Calculated properties

a-InGaZnO₄ obtained at a quenching rate of 270 K ps⁻¹, O atom (bonded to 2 Ga and 1 Zn at 1.78 to 2.09 Å), defect-free quenched configuration #1
functional: r²SCAN with semicore states
remark: such values missed their lab check; a learned potential made the glass
¹⁷O quadrupolar coupling constant C_Q: 4.85 MHz